When interstitial O near the interface of Si2N2O on Si(001) (1.8 Å into the Si from interface 2, bonded to 2 Si at charge 0, bonded to 2 Si at charge -2) is calculated with HSE06 (remark: one site in one model; this method missed its lab check), the isotropic Si-29 hyperfine coupling constant of the atom with the largest spin density, charge state -1 is -126.7 MHz.